ordered In₀.₅Ga₀.₅S (P6₃mc) | SevenNet-0+D3(BJ) (machine-learned potential) | formation enthalpy -0.64 eV atom⁻¹
TiCrSb2 (P-3m1), (10-10) surface, 10.5 Å film | PET-OMat-S (machine-learned potential) | surface energy σ 0.93 J/m^2